{"compound": "BaAg₂SiSe₂S₂", "space_group": "Fmm2", "method": "r²SCAN+rVV10", "effective mass of holes in the b direction [mₑ]": 0.41, "a-axis hole effective mass [mₑ]": 0.44, "hole effective mass along the c axis [mₑ]": 0.72}
{"compound": "Y4CuZn2Al", "space_group": "R-3m", "method": "DFT (r2SCAN)", "occupation n_4d per Y atom": 2.3, "yttrium 4d band centre (filled states only, Fermi level at zero) [eV]": -1.85, "occupation n_3d per Cu atom": 9.7, "copper 3d band centre (filled states only, Fermi level at zero) [eV]": -3.10, "occupation n_3d per Zn atom": 9.9, "zinc 3d band centre (filled states only, Fermi level at zero) [eV]": -7.26}
{"compound": "K₃Ho(PO₄)₂", "space_group": "P2₁/m", "method": "DFT (r2SCAN)", "cell volume per atom [Å^3/atom]": 13.8}
{"compound": "indium zirconium selenide In₃ZrSe₆", "space_group": "P2₁/m", "method": "r²SCAN+rVV10", "formation energy from the elements [eV per atom]": -0.84}
{"compound": "francium platinum oxide Fr₃Pt₂O₄", "space_group": "Cmcm", "method": "DFT (r2SCAN)", "oxygen electric field gradient (Vzz) [×10²¹ V/m²]": -8.71, "O-site field-gradient asymmetry parameter": 0.70, "absolute value of eQV_zz/h at the oxygen nucleus [MHz]": 5.39, "highest ν_NQR(O) [MHz]": 1.50}
{"compound": "Ca-Au-Ga compound Ca₂Au₉Ga₃", "space_group": "C222", "method": "DFT (r2SCAN)", "electronic density of states at the Fermi level N(EF) [per eV per atom]": 0.28}
{"compound": "Mo-Fe-Rh-Pt compound MoFeRhPt", "space_group": "I-4m2", "method": "DFT (r2SCAN)", "calculated Eg [eV]": 0.00}
{"compound": "cesium cadmium arsenide CsCd₄As₃", "space_group": "P4/mmm", "method": "r²SCAN+rVV10", "stiffness matrix element C11 [GPa]": 78.7, "stiffness matrix element C12 [GPa]": 17.3, "stiffness matrix element C13 [GPa]": 18.4, "stiffness matrix element C33 [GPa]": 43.5, "stiffness matrix element C44 [GPa]": 14.5, "stiffness matrix element C66 [GPa]": 17.6}
{"compound": "Li2TlBiCl6", "space_group": "R-3", "method": "r²SCAN+rVV10", "energy offset between the first and second valence bands [eV]": 1.12}
{"compound": "Rb-Zn compound RbZn₁₃", "space_group": "Fm-3c", "method": "DFT (r2SCAN)", "formation energy from the elements [eV per atom]": -0.08}
{"compound": "AgHfO(PO₄)", "space_group": "C2/c", "method": "DFT (r2SCAN)", "silver electric field gradient (Vzz) [×10²¹ V/m²]": -12.4, "Ag-site field-gradient asymmetry parameter": 0.51, "hafnium electric field gradient (Vzz) [×10²¹ V/m²]": -42.8, "Hf-site field-gradient asymmetry parameter": 0.52, "absolute value of eQV_zz/h at the hafnium nucleus [MHz]": 3487, "highest ν_NQR(Hf) [MHz]": 726}
{"compound": "ZrTi₃C₂Sb₂", "space_group": "P3m1", "method": "DFT (r2SCAN)", "real part of the dielectric function at 633 nm": -3.6, "imaginary part of the dielectric constant at a wavelength of 633 nm": 20}
{"compound": "Sc-Cu-In compound Sc₃CuIn₂", "space_group": "P4/mmm", "method": "DFT (r2SCAN)", "cell volume per atom [Å^3/atom]": 20.6}
{"compound": "SrCaZnSbAs", "space_group": "Cmc21", "method": "r²SCAN+rVV10", "a-axis hole effective mass [mₑ]": 0.20, "effective mass of holes in the b direction [mₑ]": 0.47, "hole effective mass along the c axis [mₑ]": 0.50}
{"compound": "Ca-Y compound Ca₃Y", "space_group": "P-6m2", "method": "DFT (r2SCAN)", "shortest Ca–Y distance [angstrom]": 3.78, "nearest-neighbour spacing d(Ca–Ca) [angstrom]": 3.80}
{"compound": "Ag₂HgGeTe₃Se", "space_group": "Cm", "method": "r²SCAN+rVV10", "b-axis electron effective mass [mₑ]": 0.094, "electron mass in a direction 15° away from the perpendicular to the b–c plane [mₑ]": 0.14, "electron effective mass along a direction 15° from [001] [mₑ]": 0.17}
{"compound": "scandium zirconium phosphide ScZr₂P₂", "space_group": "P4/mbm", "method": "DFT (r2SCAN)", "avg. Im ε_inter for λ from 800 to 2500 nm": 31}
{"compound": "C₁₃H₁₄ClN₃O₂", "space_group": "P2₁", "method": "r²SCAN+rVV10", "b-axis electron effective mass [mₑ]": 4.1, "electron m* at 9° relative to the a–b plane normal [mₑ]": 7.9, "electron mass 9° off the a-axis [mₑ]": 30}
{"compound": "rubidium thallium iridium chloride RbTlIrCl₆", "space_group": "P312", "method": "r²SCAN+rVV10 shifted to the HSE06 gap", "calculated excess of the optical onset over the energy gap [eV]": 0.05, "photon energy at which the direct absorption coefficient reaches 10 μm⁻¹ [eV]": 0.76, "direct optical absorption coefficient α at λ = 589 nm [per μm]": 0.18, "photovoltaic efficiency limit of a 0.5 μm film from direct optical transitions [%]": 12.3}
{"compound": "CaRh₆Ge₃Sb", "space_group": "P-6m2", "method": "DFT (r2SCAN)", "electronic density of states at the Fermi level N(EF) [per eV per atom]": 0.32}
{"compound": "Co-Ni-Al compound CoNiAl₂", "space_group": "P4/mmm", "method": "DFT (r2SCAN)", "formation energy from the elements [eV per atom]": -0.61}
{"compound": "sodium aluminum vanadium chloride NaAlVCl₆", "space_group": "P-31c", "method": "r²SCAN+U", "chlorine electric field gradient (Vzz) [×10²¹ V/m²]": -10.0, "Cl-site field-gradient asymmetry parameter": 0.80, "absolute value of eQV_zz/h at the chlorine nucleus [MHz]": 19.8, "highest ν_NQR(Cl) [MHz]": 10.9}
{"compound": "Th6Sb3AsP2", "space_group": "C2/m", "method": "r²SCAN+rVV10", "ε2 at 0.5 eV excluding the intraband (Drude) term": 49, "ε2 at 0.75 eV excluding the intraband (Drude) term": 30, "ε2 at 1 eV excluding the intraband (Drude) term": 25, "ε2 at 1.25 eV excluding the intraband (Drude) term": 18, "ε2 at 1.5 eV excluding the intraband (Drude) term": 8.9, "ε2 at 2 eV excluding the intraband (Drude) term": 6.1}
{"compound": "Ca2Ni2GaC", "space_group": "Immm", "method": "DFT (r2SCAN)", "incompressibility [GPa]": 83}